First-principles data

| formula | space group | method | hyperbolic window width [eV] | interband ε$_{2}$ averaged over 800–2500 nm |
|---|---|---|---|---|
| LaY$_{3}$Au$_{2}$ | Pmc2$_{1}$, no. 26 | DFT-r2SCAN | 0.00 | 31 |
| LaRu$_{2}$Sb$_{2}$ | P4/nmm, no. 129 | DFT-r2SCAN | 0.00 | 30 |